| Crystal | System | Functional | Shortest Cl-Ti bond length between adsorbate and surface [angstrom] |
|---|---|---|---|
| Cl2 adsorbed on bare TiN(100) | coverage 0.86 per nm², reacted: split into 2 × Cl (on Ti), 1 Cl-Cl bond opened | rev-vdW-DF2 | 2.32 |